First-principles data

r2SCAN+rVV10 and r2SCAN predicts that Cd5TeS4 (space group No. 119) has a frequency of the most intense IR-active phonon of 236 1/cm, an intensity of the strongest IR band of 1544 km/mol, a total IR intensity of 2649 km/mol and a highest polar longitudinal optical phonon frequency of 287 1/cm.
DFT-r2SCAN gives K3VO4 (space group No. 121) a frequency of the most intense IR-active phonon of 784 1/cm, an intensity of the strongest IR band of 1924 km/mol, a total IR intensity of 3558 km/mol and a highest polar longitudinal optical phonon frequency of 861 1/cm.